First-principles data

Task: estimate the HISS result for AgAuCu2Co2Sn2 [Pmmm] (1 + 1 superlattice).
Answer: DOS within ~0.4 eV of E_F 0.338 states/eV per atom

Task: estimate the PBEsol+DMFT result for ZrTaV2GeSi [P4mm, tetragonal] (1:1 superlattice).
Answer: largest screened d-shell local moment in the paramagnetic phase 0.146 μB, highest instantaneous on-site magnetic moment of the d electrons 1.821 μB and effective mass enhancement 1.128

Q: What does PET-OMAD-S (machine-learned potential) give for AgAuIn4 [P-3m1] (2 + 2 superlattice)?
A: The incompressibility is 57 GPa.

Task: estimate the PET-OMAD-S (machine-learned potential) result for SrCaAg2AsP [P-3m1] (2 + 2 superlattice).
Answer: Hill shear modulus 33.75 GPa, VRH Young's modulus 85.16 GPa, single-crystal elastic constant C11 139.5 GPa, single-crystal elastic constant C12 55.69 GPa, single-crystal elastic constant C13 32.92 GPa and single-crystal elastic constant C33 64.27 GPa

Q: What does SOGGA give for BaLaLuO2 [P4/mmm, tetragonal] (1:1 superlattice)?
A: The DOS within ~0.4 eV of E_F is 0.761 states/eV per atom.

Q: What does SCAN give for Sb3TeS [P2/c] (2 + 2 superlattice)?
A: The DOS within ~0.4 eV of E_F is 0.398 states/eV per atom.

Q: What does HSE06 give for L12 PtNi3 (remark: doubtful: it includes the strain energy of another functional's geometry)?
A: The E_form is -0.19 eV/atom.

Q: What does PBEsol give for ordered Zr0.5Ti0.5Pd2 [Cmmm, orthorhombic]?
A: The E_form is -0.68 eV/atom.

Task: estimate the HSE06 result for Ti6SnGeN2 [Amm2, orthorhombic] (1:1 superlattice).
Answer: calculated electronic band gap 0.00 eV

Q: What does rev-vdW-DF2 give for SrPt2Ge [R-3m, rhombohedral] (remark: doubtful: it includes the strain energy of another functional's geometry)?
A: The E_form is -0.68 eV/atom.

Q: What does r2SCAN give for SrMg2InO [P4/mmm, tetragonal]?
A: The DOS within ~0.4 eV of E_F is 0.309 states/eV per atom.

Task: estimate the r2SCAN result for Sn2Ge2SeSTe2 [Pc, monoclinic] (2:2 superlattice) (remark: doubtful).
Answer: average electron effective mass 0.23 mₑ